At the PBEsol+SOC level, CoNi5In2 (I4/mmm) shows a theoretical VBM–CBM gap of 0.00 eV. According to DFT (PBEsol), Ta5CoSi2 (P-4m2) (with the lattice vectors of V5CoSi2) has a C33 of 915.0 GPa, a C44 of 137.5 GPa, a Poisson's ratio (Hill) of 0.333, a vL (polycrystal) of 6.708 km/s, a polycrystalline transverse sound velocity of 3.354 km/s and an elastic Debye temperature θD of 488.1 K. According to r2SCAN meta-GGA, Na2HgBr4 (Cmmm) has a theoretical VBM–CBM gap of 2.30 eV. At the BEEF-vdW level, Hf2VTe6 (C2/m) shows a density of states N(E) averaged over approximately EF ± 0.2 eV of 0.532 states/eV per atom, a degree of spin polarisation around EF of 66.37 % and a highest spin magnetic moment among all atomic sites of 1.681 μ_B. At the HSE06 hybrid DFT level, AlB3As4 (R3m) shows a theoretical lowest direct band-gap energy E_dir of 1.685 eV. At the r2SCAN meta-GGA level, CdHg3Zn4Se8 (P3m1) (-0.8% (10-10) biaxial strain) shows a theoretical VBM–CBM gap of 0.22 eV. At the HSE06 hybrid DFT level, SnY4S7 (P-3m1) shows a theoretical VBM–CBM gap of 2.07 eV. At the SevenNet-0 (machine-learned potential) level, Ti6Fe5Al (Immm) (remark: without LO-TO splitting) shows an ω_max(Γ) of 316 cm^-1. According to HSE06 hybrid DFT, FeRhPtAu5 (Pmm2) has a mean atomic volume of 16.3 Å³ per atom. At the r2SCAN meta-GGA level, Mg2Sc6O (Fm-3m) (-1.2% (001) biaxial strain) shows a mass density of 2.989 g/cc, an average distance from each atom to its closest neighbor of 2.434 Å, a minimum distance from Mg to its nearest neighbors of 3.178 Å, a longest Mg–X distance (X = first-shell neighbor) of 3.215 Å and a strain perpendicular to the (001) plane of 1.107 %. At the PET-MAD-S 1.6 (machine-learned potential) level, Ir6LiAl5 (Cmmm) (remark: without LO-TO splitting) shows an ω_max(Γ) of 487 cm^-1. At the DFT (PBEsol) level, MnIr4Al5 (P4/mmm) shows a mass density of 12.14 g/cc, an average distance from each atom to its closest neighbor of 2.556 Å, an a of 2.966 Å, a c-axis length of 14.91 Å and an avg. NN distance at the Ir site (8 neighbors) of 2.588 Å. According to SevenNet-0 (machine-learned potential), Ba2Ni2Sn (C2/c) has an incompressibility of 41 GPa. At the HSE06+D3(BJ) level, VS2H (R3m) (remark: without LO-TO splitting) shows an ω_max(Γ) of 1411 cm^-1. According to r2SCAN meta-GGA, CaSn2S3 (P-3m1) has a theoretical VBM–CBM gap of 0.69 eV. According to TASK, Cd2Hg2ZnSe5 (I-4m2) has a theoretical lowest direct band-gap energy E_dir of 0.873 eV. At the GLLB-SC level, Hf2TiSiC4 (P3m1) (P3m1 configuration, 30% heteroatomic pairs) shows a me* of 0.80 m_0. According to AM05, MgCuSTe (P4/mmm) (at 4.5 gigapascals) has a theoretical VBM–CBM gap of 0.00 eV. According to r²SCAN+rVV10, GeIn2Te4 (R-3m) has a mass density of 6.388 g/cc, an average distance from each atom to its closest neighbor of 2.906 Å, an a of 4.244 Å, a c-axis length of 40.63 Å and an avg. NN distance at the In site (6 neighbors) of 3.018 Å. According to r2SCAN meta-GGA, MgCuMo2O8 (P2) has a highest spin magnetic moment among all atomic sites of 0.687 μ_B. According to MACE-MPA-0 (machine-learned potential), Pb3Zn3SeTe5 (Cm) (remark: doubtful: it relaxed to a cell whose proportions differ from the given one's by over 8%) has a min. optical phonon freq. at Γ (imag. as negative) of 19.84 cm^-1. According to DFT-LDA, RuRh3Al4 (P4/mmm) has a formation energy of -1.05 eV per atom. According to r²SCAN+D3(BJ), HfTaNb2S8 (C2/m) (+2% (100) biaxial strain) has an a of 13.11 Å, a unit-cell parameter b of 3.498 Å, a c-axis length of 12.12 Å, a mass density of 5.383 g/cc, an average distance from each atom to its closest neighbor of 2.478 Å and a minimum distance from S to its nearest neighbors of 2.431 Å. At the WC level, LaSH (P-6m2) (at 12 GPa) shows a me* of 0.35 m_0.